Calculated properties

We ran PBEsol on a neutral zinc vacancy (V_Zn) (site 2 of 3) in Sr2Zn4InAl3 in P-4m2 (30-atom host supercell, chemical potentials taken from the elemental phases) (remark: doubtful) and found that its formation energy is 1.22 eV.
We ran PBEsol on Ba3Sc2Bi4 in C2/m and found that its volume is 37.4 Å³/atom.
When a (0001) film of Pt3Zn2 (about 11 Å thick ({111} on the underlying cubic axes), with Ni for the outermost Pt) is calculated with r²SCAN, the theoretical band gap is 0.00 eV.
We ran rev-vdW-DF2 on RuRh3Al4 in Pmmm and found that its density of states within about 0.4 eV of the Fermi level is 0.196 states/eV per atom.
We ran PBEsol on the InGa4Bi (11-20) surface in P6/mmm (7.1-Å-thick slab) and found that its mean distance to the nearest neighbour is 2.855 Å, its distance between the film's outermost nuclei is 4.976 Å and its shortest distance between two atoms is 2.685 Å.
When MnCo2Sn in P4/mmm is calculated with PBEsol, the bulk modulus is 190 GPa.
When substitutional tin on the copper site (Sn_Cu) in Ba2CuO3 in Immm (1 of 5 replaced) is calculated with HSE06, the density of states within about 0.4 eV of the Fermi level is 0.041 states/eV per atom.
We ran r2SCAN+rVV10 on substitutional arsenic on the sulfur site (As_S) in Rb3TaS2Se2 in Fmm2 (doped with 12.5% arsenic) and found that its theoretical widest gap near the Fermi level is 1.475 eV and its theoretical gap between filled and empty levels is 0.395 eV.
We ran HSE06+D3 on an isolated sheet of HfSn2S6 in P-31m (number of layers: 3) and found that its theoretical smallest direct gap is 1.923 eV.
When a neutral zirconium vacancy (V_Zr) in La2ScZrAs4 in P2/m (32-atom supercell) is calculated with PBEsol, the density of states within about 0.4 eV of the Fermi level is 0.296 states/eV per atom.
We ran r2SCAN+D3(BJ) on a neutral cadmium-on-tin antisite (Cd_Sn) (site 3 of 3) in Cd2Sn3ZnO6 in Cm (24-atom supercell) and found that its mean outward shift of the defect site's first shell of neighbours is 0.240 Å and its largest shift of a host atom is 0.631 Å.
We ran LDA on CuAl7 in P1 and found that its density of states within about 0.4 eV of the Fermi level is 0.349 states/eV per atom.